Simulation summary

At the r2SCAN+U level, monoclinic SrFe₂(SeO₃)₄ (P2/m, #10) shows a pressure coefficient of the band gap dE_g/dP of -0.9 meV/GPa, a theoretical dE_g/d ln V of 0.05 eV, a theoretical rate of change of the minimum vertical gap with the natural logarithm of volume of -0.09 eV, a logarithmic derivative of the magnetic moment with respect to volume of 0.00 and an inverse volume compressibility of 50.5 GPa.
At the r2SCAN+rVV10 level, tetragonal BaCuAl (P4/nmm, #129) shows a mean Bader charge on barium atoms of 0.94 e, a mean Bader charge on copper atoms of -2.09 e and a mean Bader charge on aluminum atoms of 1.15 e.
According to r2SCAN+U, trigonal CaNpTiO₆ (P3̄1c, #163) has a shortest Ti–O distance of 1.97 Å, a shortest Np–O distance of 2.06 Å and a shortest Ca–O distance of 2.40 Å.
According to r2SCAN, monoclinic Ba₂Au₆GeSb (C2/m, #12) has an abs. cross section per particle volume (small sphere in water, 400–700 nm) of 24 μm²/μm³ and an abs. cross section per particle volume (small sphere in water, 700–1350 nm) of 5.1 μm²/μm³.
At the r2SCAN level, monoclinic Li₄InSbO₆ (C2, #5) shows an energy separation between the two highest valence bands of 0.01 eV.
At the HSE06 level, triclinic K₂U₃WO₁₂ (P1̄, #2) shows a theoretical bandgap of 2.86 eV.
According to r2SCAN, orthorhombic Sc₂W₃O₁₂ has a r2SCAN band gap before spin-orbit correction of 4.61 eV.
At the r2SCAN level, Mg2Rh (I4/mmm) shows an abs. cross section per particle volume (small sphere in water, 400–700 nm) of 25 μm²/μm³ and an abs. cross section per particle volume (small sphere in water, 700–1350 nm) of 6.1 μm²/μm³.